DFT results

At the rev-vdW-DF2 level, Hf(NMe2)4 adsorbed on Ir(111), with a quarter layer of O in fcc hollows (2×2) (non-dissociative adsorption, θ = 0.98 nm⁻²) shows a min. d(Hf–Ir), adsorbate Hf to surface Ir of 2.81 Å.